First-principles data

compound & space group & method & result \\
\hline
Zr₂ON₂ & P1 & r²SCAN shifted to the HSE06 gap & refractive index at 589 nm (at 48° from c) 2.67; refractive index at 589 nm (at 29° from a) 2.68; refractive index at 589 nm (nearly perpendicular to the ac plane) 2.70 \\
PtRuP & Pnma & r²SCAN & formation energy -0.57 eV/atom \\
PdCr₂V₃ & P4/mmm & r²SCAN & Curie temperature 1370 K; mean field temperature 2120 K; Curie Weiss temperature -3690 K; magnon bandwidth 772 meV \\
BiLuSe₃ & R3m & r²SCAN+rVV10 shifted to the HSE06 gap & refractive index at 589 nm (across c) 4.11; refractive index at 589 nm (along c) 3.67 \\
InFeNaF₆ & P4₂nm & r²SCAN+U & field gradient Vzz (Na) -0.78 ×10²¹ V/m²; field gradient's asymmetry (Na) 0.85; quadrupole coupling size (Na) 1.95 MHz; highest NQR line (Na) 1.09 MHz; field gradient Vzz (Fe) 19.1 ×10²¹ V/m²; field gradient's asymmetry (Fe) 0.20 \\
GaMg₂La & Cmcm & r²SCAN & width of hyperbolic range 0.00 eV; mean interband ε2 from 800 to 2500 nm 37 \\
Ir₂WTi₃ & Cmmm & r²SCAN & states at Fermi level with spin-orbit coupling 0.36 per eV per atom; cohesive energy with spin-orbit coupling 6.45 eV/atom \\
VCeKCl₆ & P-31c & HSE06 & sizes of the largest moments within atomic spheres (V) 2.50 μB; sizes of the largest moments within atomic spheres (Ce) 0.99 μB \\
Tl2InCl3 & Cmcm & r²SCAN+rVV10 & mean Bader basin volume (Tl) 30.9 Å³; mean Bader basin volume (In) 30.7 Å³; mean Bader basin volume (Cl) 29.8 Å³ \\
ZrTaP₃O₁₂ & R3c & r²SCAN & bulk modulus 97 GPa \\
AlPtMgLa & Cmc2₁ & r²SCAN & bulk modulus 76 GPa \\
NbCs₂I₂Br₄ & I4/mmm & r²SCAN+rVV10 & hole mass (in the ab plane) 1.7 m_e; hole mass (along c) 1.4 m_e \\
VB & I4₁/amd & r²SCAN & plasma frequency 3.86 eV; rms Fermi velocity 3.91 ×10⁵ m/s; resistivity times mean free path 13.7 ×10⁻¹⁶ Ω m²; lowest plasma frequency 3.75 eV; highest plasma frequency 4.06 eV; resistivity times mean free path along best axis 12.9 ×10⁻¹⁶ Ω m² \\
MgGaAl14 & Amm2 & r²SCAN & elastic constant (C11) 128 GPa; elastic constant (C12) 55.1 GPa; elastic constant (C13) 57.0 GPa; elastic constant (C22) 139 GPa; elastic constant (C23) 59.8 GPa; elastic constant (C33) 131 GPa \\
V2RuB2 & P4/mbm & r²SCAN & magnetisation 0.16 T; spin polarisation at Fermi level 5 % \\
AuCrY₂C & P4/mmm & r²SCAN & volume 19.3 Å³/atom \\